DFT results

Compound; Case; Theory; Remark; Shortest Zn-O bond distance [angstrom]; Longest Zn–O bond [angstrom]; Substrate–adsorbate bond distance d(Zn–Cl) [angstrom]
fluorinated wurtzite ZnO(0001), with 5.6 bridging F per nm²; "surface Zn atom (bonded to 3 O, and to Cl of the adsorbate; 1.1 Å below the adsorbate-free surface's top heavy atom; one of 3 alike) beside reacted SiMe3Cl (split into C3H9FSi (with F from the slab, with no bond to the surface) and Cl (on Zn)), coverage 0.92 per nm²"; r²SCAN+rVV10; "the slab has an unscreened polarization field; other products may be lower"; 1.98; 2.05; 2.54